Simulation summary

With optB88-vdW//rev-vdW-DF2, we obtain for the reaction MoO2Br2* → MoO2Br* + Br* on Mo(110) precovered with 5.3 Br per nm² (1.12 nm² cell) (remark: the same calculation in rev-vdW-DF2 missed its lab check on clean surfaces' barriers; the layer rearranges into a higher form than its reference, and a lower one may exist; the barrier may be too high, as the path starts above the reactants' lowest state) an activation barrier from the adsorbed reactant of 0.46 eV.
Calculations on an isolated 0.75 nm thick (101) slab of CuAl2 (I4/mcm) (12 atomic layers, Al termination top and bottom, bulk-truncated d_12(Al–Cu) = 0.34 Å) with RPBE on rescaled r²SCAN geometries (remark: this method missed its lab check on elements' work functions) yield a work function of 4.37 eV.
With transition-state theory on r²SCAN+rVV10, we obtain for the reaction MoCl5 → MoCl4* + Cl* at a full inhibitor layer of 3-hexyne (bound by hexyne → C6H9* + ½ H2; 3.0 per nm²), less one molecule per cell, on clean platinum (111) surface (1.67 nm² periodic slab, gas held at 10 Pa) (remark: not checked against measurements; an unconfirmed saddle; the product can fall back, so it assumes a further step that takes 1 s; with estimated vibrations) a log10 of the net rate per site in s⁻¹, ignoring competing reactions (250 °C) of -2.1, a log10 of the net rate per site in s⁻¹, ignoring competing reactions (400 °C) of -1.5 and a log10 of the net rate per site in s⁻¹, ignoring competing reactions (550 °C) of -3.0.
Calculations on the reaction O-H* + HfCl4 → O-HfCl3* + HCl (first ligand exchange) on hydroxylated beta-Ga2O3 (010) surface with 5.8 terminal and 5.8 bridging OH groups per square nanometre (surface supercell of 1.37 nm²) with ωB97M-V//r²SCAN+rVV10 (remark: r2SCAN+rVV10 missed its lab check on barriers; a higher saddle may lie on the way) yield an activation barrier (from the adsorbed state) of 1.64 eV, a transition-state energy (relative to the separated reactants) of -1.03 eV, a reverse barrier (from the adsorbed products) of 0.03 eV and an overall barrier (largest rise from any state to a later one, desorption included) of 1.77 eV.